Au [Fm3̄m, #225], suspended (111)-oriented film, 1.19 nm in thickness,, 5-atomic-layer slab, ordered H adsorption on the top side at a coverage of 6.8 × 10¹⁴ atoms/cm², conduction along [101̄] at 300 K by r²SCAN (remark: not checked against measurements; the adsorbed layer is unstable against desorbing as molecules) => ballistic Landauer conductance per width 9.93 G₀/nm, G_ballistic/A 0.646 ×10¹⁵ S/m², ratio of ballistic conductance per cross-sectional area to that of the bulk 0.716, conductivity normalised by its bulk value at the same constant τ 0.556, ballistic conductance relative to the clean film along the same crystal direction 0.691
Ta₂N [P3̄m1, #164], suspended (011̄1)-oriented film, 0.47 nm in thickness,, slab of 6 atomic planes cleaved to leave Ta 0.18 Å above the underlying N plane on each face, conduction along [112̄3̄] at 300 K by PBEsol on rescaled r2SCAN geometries (remark: not checked against measurements; very sensitive to the Fermi level) => ballistic Landauer conductance per width 4.13 G₀/nm, G_ballistic/A 0.686 ×10¹⁵ S/m², ratio of ballistic conductance per cross-sectional area to that of the bulk 0.805, conductivity normalised by its bulk value at the same constant τ 0.405
Al2Sc [Fd-3m], free-standing 1.53 nm thick (111) film, 13 atomic layers, both faces Al-terminated and cut 1.64 Å above the next Sc layer, 300 K, current along [10-1] by PBEsol on rescaled r2SCAN geometries (remark: not checked against measurements) => ballistic conductance per unit width for a Fermi level shift of -0.2 eV 10.7 G₀/nm, ballistic conductance per unit width for a Fermi level shift of -0.1 eV 9.18 G₀/nm, ballistic conductance per unit width for a Fermi level shift of +0.1 eV 8.21 G₀/nm, ballistic conductance per unit width for a Fermi level shift of +0.2 eV 6.72 G₀/nm
NiSi [Pnma, #62], suspended (100)-oriented film, 1.28 nm in thickness,, 20 atomic layers thick, terminated on each side by Si 0.87 Å above the next Ni plane before relaxation, ordered top-side Cl adsorption at 5.4×10¹⁴ atoms/cm², [010] transport at 300 K by PBEsol on rescaled r2SCAN geometries (remark: not checked against measurements) => ballistic Landauer conductance per width 8.04 G₀/nm, G_ballistic/A 0.488 ×10¹⁵ S/m², ratio of ballistic conductance per cross-sectional area to that of the bulk 0.846, conductivity normalised by its bulk value at the same constant τ 0.540, ballistic conductance relative to the clean film along the same crystal direction 0.919